First-principles data

Crystal; Symmetry; System; Theory; Remark; Result
diamond (C); -; substitutional Cl impurity, defect density 1e20 cm-3, -1 charge state, 2 unpaired spins, electron-phonon scattering not included; PBEsol (partly with r²SCAN force constants) + T-matrix and Boltzmann transport; "the same calculation in r2SCAN missed its lab check on dopants that give free carriers; leaves out scattering by the defect's spin or reorientation; from a small supercell, whose images affect the defect strongly; the force constants are rough"; "mean phonon-defect scattering rate (4 THz) 1.0 ns⁻¹; mean phonon-defect scattering rate (6 THz) 12 ns⁻¹; mean phonon-defect scattering rate (8 THz) 240 ns⁻¹; mean phonon-defect scattering rate (12 THz) 120 ns⁻¹; mean phonon-defect scattering rate (16 THz) 160 ns⁻¹; mean phonon-defect scattering rate (24 THz) 140 ns⁻¹"
β-Si3N4(0001) with 6.0 NH2 and 6.0 NH per nm²; -; band of the N-H stretch of weakly hydrogen-bonded NH bonded to two Si (2 modes per cell) at the reacting site before the step N-H* + SiH2I2 → N-SiH2I* + HI, 1.5 nm² cell; PBEsol; such values missed their lab check in r2SCAN+rVV10; harmonic wavenumber (intensity-weighted mean) 3162 cm-1
bare (0001) surface of α-Al2O3; -; "C atom (in C2H3O2; bonded to 2 O and C) of reacted acetic acid (split into C2H3O2 (on Al) and H (on O)), adsorbed at an areal density of 0.73/nm²"; PBEsol ΔSCF on r²SCAN+rVV10 geometries; "not checked against measurements; other products may be lower; less sure, as electrons probably drifted into a level that the hole pulls down"; core-level C 1s binding-energy shift (relative to C bonded to 2 O and C in gaseous AcOH) -1.31 eV
Hf0.5Zr0.5O2 (polar orthorhombic Pca2₁) doped with Sr on 3.12% of the cation sublattice and charge-balanced by vacancies on 1.56% of O sites; -; ε_biax = +3%, (111) film, one Zr16Hf15SrO63 SQS, monodomain, axes: 1 long, 3 along P (P = 0 in fluorite); LDA; not checked against measurements; "elastic constant C11 289 GPa; elastic constant C22 369 GPa; elastic constant C33 372 GPa; elastic constant C23 118 GPa; elastic constant C13 90 GPa; elastic constant C12 115 GPa"
AlClI2* dissociation to AlClI* + I* on the CoAl(110) surface exposing both Al and Co; -; -; r²SCAN+rVV10//rev-vdW-DF2; "the same calculation in rev-vdW-DF2 missed its lab check; the slab's lower magnetic state isn't used"; energy of the transition state relative to the gas-phase reactant -3.67 eV
Cl adatom on a bare Pd(111) slab; -; areal density of adsorbates: 0.95 nm⁻²; r²SCAN+rVV10; -; "net Bader charge on the adsorbate -0.40 e; work function change on adsorption 0.06 eV; magnitude of the adsorbate's Hirshfeld spin moment 0.00 μB"
AlHCl2 adsorbed on Al/Ni-terminated NiAl(110); -; -; detailed balance with unit sticking on optB88-vdW//rev-vdW-DF2; the same calculation in rev-vdW-DF2 missed its lab check on binding energies; "log10 of the desorption rate constant in s⁻¹ (200 °C) -2.3; log10 of the desorption rate constant in s⁻¹ (300 °C) 1.0; log10 of the desorption rate constant in s⁻¹ (400 °C) 3.2"
adsorbate-free Si(001)-(2x1); -; band of the Ge-H stretch of GeH bonded to three Si (one mode per cell) at the reacting site after the step SiH4(g) → SiH3* + H* (at neighbouring atoms of two dimers in one row (bare Ge and bare Ge)), computational cell 2.4 nm² in area; rev-vdW-DF2; the product may have lower forms; harmonic wavenumber 1959 cm-1
amorphous In-Ga-Zn oxide (In:Ga:Zn = 1:3:2); -; O atom (bonded to 2 In and 2 Zn at 1.98 to 2.21 Å), defect-free, quenched sample 2; LAK on r²SCAN geometries; "such values missed their lab check; a learned potential made the glass"; quadrupole coupling C_Q of ¹⁷O 2.52 MHz
adlayer of RuCp on Ru(10-11); -; slab area 1.59 × 10⁻¹⁴ cm² per cell; optB88-vdW//rev-vdW-DF2; not checked against measurements; "mean formation energy per adsorbate (0.6 per nm², against Ru(s), CH4(g) and H2(g)) 4.24 eV; mean formation energy per adsorbate (1.3 per nm², against Ru(s), CH4(g) and H2(g)) 4.25 eV; mean formation energy per adsorbate (1.9 per nm², against Ru(s), CH4(g) and H2(g)) 4.29 eV; mean formation energy per adsorbate (2.5 per nm², against Ru(s), CH4(g) and H2(g)) 4.29 eV; mean formation energy per adsorbate (3.2 per nm², against Ru(s), CH4(g) and H2(g)) 4.42 eV; mean formation energy per adsorbate (3.8 per nm², against Ru(s), CH4(g) and H2(g)) 4.50 eV"
bare cubic TaN(100), distorted; -; "surface Ta atom (bonded to H and 5 N, and to Si of the adsorbate; 0.4 Å below the adsorbate-free surface's top heavy atom) beside reacted SiH3(NiPr2) (split into C6H16NSi (on N and Ta) and H (on Ta)), coverage 0.65 per nm²"; r²SCAN on r²SCAN+rVV10 geometries; "the thin slab distorts; the surface is metastable, as it has a lower form; other products may be lower"; "Bader charge of Ta (ground state) 1.69 e; Bader charge of Ta (with the core hole, counting its charge) 1.12 e"
COOH/t-MoSi2(112) (Si-terminated); -; -; r²SCAN+rVV10//rev-vdW-DF2; the same calculation in rev-vdW-DF2 missed its lab check; formation energy (against H2O(g), CH4(g) and H2(g)) 1.61 eV
monoclinic ZrO2; -; W interstitial; DD-RSH-CAM; "a lower state may be missing; a further charge may be stable; this method missed its lab check"; "highest stable charge 6 e; lowest stable charge 0.00 e"
gas-phase reaction Mo(Me-amd)3 + NH3 → Mo(NH2)(Me-amd)2 + HMe-amd; -; Me-amd: N,N'-dimethylacetamidinato; transition-state theory on ωB97M(2)//PBE0-D3(BJ); "not checked against measurements; the saddle lies below the separated products; a ground state's spin is unsure; the reactants first form a complex; the barrier from the reactants' complex may be much higher"; "log10 of the rate per molecule in s⁻¹ under 100 Pa of the co-reactant (200 °C) -2.9; log10 of the rate per molecule in s⁻¹ under 100 Pa of the co-reactant (300 °C) -0.8; log10 of the rate per molecule in s⁻¹ under 100 Pa of the co-reactant (400 °C) 0.8"
a-HfO2 slab with 6.7 surface OH per nm²; -; "reaction O-H* + Hf(NMe2)4 → O-Hf(NMe2)3* + HNMe2 (Hf(NMe2)4 = tetrakis(dimethylamido)hafnium) at a full inhibitor layer of methanesulfonic acid (bound by MeSO3H + OH* → CH3SO3* + H2O; 4.2 per nm²), 10 Pa gas pressure, 1.19 nm² cell"; transition-state theory on HSE06-D3(BJ)//r²SCAN+rVV10; "not checked against measurements; a surface atom is drawn up, over an unknown barrier; from a constrained structure, not a true saddle; one patch of a glass that a learned potential made; the top may be a constrained point on the way into the layer; with estimated vibrations"; "Arrhenius activation energy of the reaction from the adsorbed state (250 °C) 1.23 eV; log10 of the rate constant of the reaction from the adsorbed state in s⁻¹ (250 °C) 1.3; log10 of the reaction probability per collision (250 °C) -16.3"
polar Pca2₁ phase of Hf0.25Zr0.75O2 with 6.25 cat.% Ce; -; zero stress, one Zr23Hf7Ce2O64 SQS supercell, coherent switching, oxygen moving across the cation planes, Pbcm pathway; r²SCAN+rVV10; "this method missed its lab check; real films switch at far lower fields"; "intrinsic coercive field from the path's steepest slope (forward) 14.1 MV/cm; intrinsic coercive field from the path's steepest slope (backward) 14.0 MV/cm"
the reaction Al(CH3)2BrCl* → Al(CH3)2Br* + Cl* on Al/Sc-terminated Al3Sc(111); -; -; rev-vdW-DF2; -; "Al-Cl distance in the transition state (breaking bond) 2.60 Å; magnitude of the transition state's imaginary frequency (rigid slab) 52 cm-1; net Bader charge on the adsorbate in the transition state -0.85 e; zero-point correction to the forward barrier 0.00 eV"
*CH2CNH → *CH2CN + *H on TaSi2(10-12) (Si-terminated); -; -; RPBE//rev-vdW-DF2; -; "activation barrier from the adsorbed reactant 1.32 eV; energy of the transition state relative to the gas-phase reactant -0.12 eV"
a-InGaZnO4 (cooling rate 3 K/ps); -; "O atom (bonded to 2 Ga and 1 Zn; 2.69 Å from the defect) at interstitial H (charge -1; as a hydroxyl; nearest metals Ga at 2.4 Å, Zn at 2.5 Å, Zn at 2.6 Å, In at 2.7 Å and In at 2.8 Å)"; r2SCAN; "such values missed their lab check; a learned potential made the glass; metals trap two of the electrons, and in HSE06 such forms are almost never as stable as charge +1; includes a lasting rearrangement of the glass"; "quadrupole coupling C_Q of ¹⁷O 5.42 MHz; field-gradient asymmetry η 0.77"
SiH4 adsorbed on Pt(111), with a quarter layer of O in fcc hollows (2×2); -; coverage 0.94 per nm², intact; r²SCAN+rVV10; "not checked against measurements; at best metastable, as a reacted form is lower in r2SCAN+rVV10"; adsorption energy (negative if bound) -0.32 eV
non-crystalline In-Zn oxide of metal composition In:Zn = 2:1; -; "O atom (bonded to 2 In and 1 Zn; 3.29 Å from the defect) at interstitial H (charge -1; as H on metal; nearest metals In at 1.9 Å, In at 2.1 Å, In at 3.6 Å, In at 3.7 Å and In at 3.8 Å)"; r2SCAN; "not checked against measurements; a learned potential made the glass; usually not the lowest form at this charge; without the cell's charged background, about 0.2 eV higher per unit of positive charge; with the core hole its sign may differ"; "initial-state O 1s binding-energy shift (relative to its element's mean in the defect-free film) -0.53 eV; initial-state O 1s binding-energy shift (relative to the same atom without the defect) -0.09 eV"
the reaction SiCl3CH3* → SiCl2CH3* + Cl* on Si-terminated IrSi(011) (axes b < a < c); -; -; harmonic transition-state theory on r²SCAN+rVV10//rev-vdW-DF2; "the same calculation in rev-vdW-DF2 missed its lab check on barriers; further bonds break past the saddle"; "log10 of the forward rate constant in s⁻¹ (200 °C) 4.4; log10 of the forward rate constant in s⁻¹ (300 °C) 5.7; log10 of the forward rate constant in s⁻¹ (400 °C) 6.6; log10 of the backward rate constant in s⁻¹ (300 °C, per site at unit coverages) -9.7; log10 of the reaction probability per collision from the gas (300 °C) -5.7"
silicon-doped wurtzite AlN (6.25% of the cation sites) with 2.08% compensating cation vacancies; -; (0001) film, -1% epitaxial strain, one Al44Si3N48 SQS supercell; HSE06 on r²SCAN+rVV10 geometries; this method missed its lab check; calculated band gap (counting any defect levels) 4.1 eV
Cu2O(100) surface bearing 5.6 bridging OH groups per nm², representing the native oxide of copper; -; acetylacetone (enol) adsorbed, 1.43 nm² of surface per supercell; r²SCAN+rVV10; -; "change in the cell's dipole moment on adsorption (positive if its positive end points outward) 0.41 e Å; zero-point correction to the adsorption energy 0.04 eV; harmonic entropy of adsorption (250 °C, 1 bar) -184 J/(mol K)"
overlayer of CH3O on Si-terminated C54-phase TiSi2(111); -; slab area 1.36 × 10⁻¹⁴ cm² per cell; rev-vdW-DF2; -; "work function (0.7 per nm²) 4.32 eV; mean Bader charge per adsorbate (0.7 per nm²) -0.83 e"
unsupported (101) thin film of I41/amd anatase TiO2 with a thickness of 4 metal-atom layers; -; 2×1 supercell, 2 NH3 adsorbed on each surface per 39 Å² cell; one-shot HSE06 on r²SCAN+rVV10 orbitals and geometries; not checked against measurements; "surface energy (mean of both faces, relative to the crystal and free NH3 at 0 K) 0.0 J/m2; energy change from the bare film (per NH3 taken up, negative if favorable) -0.741 eV"
aqueous-phase peracetic acid oxidation of the Ge-Si bond in a GeHF2-SiH3 cluster representing SiGe; -; explicit solvation by 3 extra waters, 1 molar etchant, oxidation in more than one elementary step; r²SCAN-D4/SMD//B3LYP-D4; "this method missed its lab check; the change with temperature is unreliable; ωB97M-V's barriers for Ge and SiGe are far above those from measured etch rates"; log10 of the Eyring rate per bond in s⁻¹ (80 °C, 1 mol/L of etchant) 2.5
adsorbate-free Mo (110) facet; -; "O atom (in CO; bonded to C, and to Mo of the surface) of reacted CO2 (split into O (on Mo) and CO (on Mo)), adsorbed at an areal density of 0.89/nm²"; PBEsol ΔSCF on r²SCAN+rVV10 geometries; "not checked against measurements; other products may be lower"; core-level O 1s binding-energy shift (relative to O bonded to C in gaseous CO2, after adding the adsorbate-free surface's work function) -5.52 eV
gas-phase dissociative electron attachment e⁻ + RhCp(NMe3) → RhCp⁻ + NMe3; -; -; ωB97M-V//ωB97X-D3(BJ); not checked against measurements; thermochemical threshold energy at 0 K 0.60 eV
Sn substituting for Mo adjacent to V_S in free-standing monolayer 2H-MoS2; -; -; HSE06; "a charge is only barely stable; such values missed their lab check"; "transition level above valence band (-1/-2) 2.20 eV; transition level below conduction band (-1/-2) 0.03 eV; transition level relative to the vacuum level (-1/-2) -4.18 eV"
B4 ZnO; -; N interstitial, charge +2, spin 1/2, about Cs symmetry, nucleus: O with 4 Zn at 1.93 to 1.98 Å, 4.17 Å from the atom with the most spin, mean of 2 alike; r²SCAN on HSE06 geometries; "this charge is never the stable one; in a test radical the isotropic part was over 25% off the all-electron value"; "isotropic ¹⁷O hyperfine coupling a -3.12 MHz; axial ¹⁷O hyperfine coupling b (A∥ = a + 2b) -0.86 MHz"
AlRu; Pm-3m, no. 221; S randomly substituted for Al, 2.8 defects per 100 lattice sites, i.e. 6% of the Al sublattice; PBEsol; -; "typical distance from S to the nearest S 4.76 Å; typical distance from S to the nearest Al 2.98 Å; typical distance from S to the nearest Ru 2.37 Å; typical distance from Al to the nearest Al 2.89 Å; typical distance from Al to the nearest Ru 2.56 Å; typical distance from Ru to the nearest Ru 2.94 Å"